Simulation summary

[PBEsol] AuPt5V4 (space group P4/mmm): c33 = 385.7 GPa, c44 = 96.77 GPa, νH = 0.311, vL (polycrystal) = 4.980 km/s, aggregate shear-wave velocity VS = 2.608 km/s, ΘD (elastic) = 358.4 K
[MS1] ZnHf4GeC2 (space group P-6m2), Ti(Hf) center (site 2 of 2), 1 in 16: electronic DOS in a window of about ±0.4 eV centered on the Fermi energy = 0.419 states/eV per atom
[r2SCAN+rVV10] Pt3Sn2SSe9 (space group P3m1), Se(Pt)⁰ center (site 1 of 3), 45-atom cell, from the pure elements (remark: doubtful: it includes the strain energy of another functional's geometry): defect formation enthalpy ΔHf = 2.1 eV
[HSE06] Mo3TaSe6Te2 (space group Cm): electronic DOS in a window of about ±0.4 eV centered on the Fermi energy = 0.299 states/eV per atom
[rigid-ion Morse (force field)] SnZrSr2O6 (space group P2_1/c): bulk modulus = 152 GPa
[PBEsol] AuCu2In4, (100) film, about 11 Å thick (on the ordered crystal's own axes), with Sn for the outermost In: avg. NN distance rNN = 2.637 Å, thickness t measured between outermost atomic centres = 9.918 Å, first-neighbor distance from a substitutional site to the film's host atoms = 2.666 Å
[r2SCAN] PtY2Te (space group R-3m): electronic DOS in a window of about ±0.2 eV centered on the Fermi energy = 0.564 states/eV per atom, average band velocity magnitude at EF = 3.428 10⁵ m/s
[HSE03] Co2Sc (space group P6_3/mmc): net magnetic moment μ = 0.9 μB per atom
[PBEsol] Fr3OI (space group P63/mmc), (10-10) surface, 7.0 Å film: electron affinity (EA) = 1.8 eV
[r2SCAN] (10-10)-oriented Ga3ZnSc3Ge2 surface (space group P-62m), 17.6 Å film: avg. NN distance rNN = 2.627 Å, slab thickness between the outermost nuclei = 16.17 Å, minimum distance between any two atoms = 2.515 Å
[r2SCAN+rVV10] rorisite (CaFCl) (space group P4/nmm), neutral Cl vacancy, under +1.2% of biaxial strain in the (001) plane, 24-atom cell, from the pure elements: defect formation enthalpy ΔHf = 5.1 eV
[r2SCAN] (11-20)-oriented Al3Cu3Pt4 surface (space group P3m1), 4.2 Å film: avg. NN distance rNN = 2.455 Å, slab thickness between the outermost nuclei = 2.390 Å, minimum distance between any two atoms = 2.404 Å
[r2SCAN] PdTiTe4 (space group P-3m1): electronic DOS in a window of about ±0.4 eV centered on the Fermi energy = 0.587 states/eV per atom
[PBEsol] Zr3YN4 (space group Pm-3m), Sc(Zr) center, 1 in 12: electronic DOS in a window of about ±0.4 eV centered on the Fermi energy = 0.281 states/eV per atom
[r2SCAN] Sc2MoSi2 (space group P4/mbm), (100) surface, 6.7 Å film: avg. NN distance rNN = 2.565 Å, slab thickness between the outermost nuclei = 5.433 Å, minimum distance between any two atoms = 2.412 Å
[MACE-MPA-0 (machine-learned potential)] AlGaAu2Ba (space group P4/nmm): bulk modulus = 58 GPa
[PBEsol] BaS6 (space group C2/c): theoretical energy band gap = 1.0 eV
[r2SCAN+SOC] (100)-oriented Cu5Ge surface (space group C2/m), 11.4 Å film: work function φ = 4.2 eV
[r2SCAN] Ba6RhPd2Au (space group R3), Mn substituting for Rh, 1 in 4: a-axis length = 7.999 Å, cell length c = 21.48 Å, mean dopant-site bond length (CN = 7) = 3.297 Å, per-atom volume change ΔV/V0 = 1.438 %
[HSE06] PdNi2Si4 (space group R-3m), Al substituting for Si (9-fold site), 1 in 16: electronic DOS in a window of about ±0.4 eV centered on the Fermi energy = 0.223 states/eV per atom
[r2SCAN] double perovskite WMnCa2O6, Mo(W) center, 1 in 4 (remark: not the ground state): theoretical largest spacing between adjacent energy levels near the Fermi level = 0.579 eV, theoretical E_gap (HOMO-LUMO) = 0.579 eV
[HSE06] Ag4Sr4TeS3Br4 (space group I4mm): volume = 26 A^3/atom
[PET-OMat-S (machine-learned potential)] TiFeNiAl (space group F-43m), neutral Fe-on-Ti antisite, 32-atom cell, from the pure elements: defect formation enthalpy ΔHf = 1.1 eV
[LDA] ordered Sb2S0.5Se1.5Te (space group Cm): theoretical largest spacing between adjacent energy levels near the Fermi level = 0.345 eV, theoretical E_gap (HOMO-LUMO) = 0.345 eV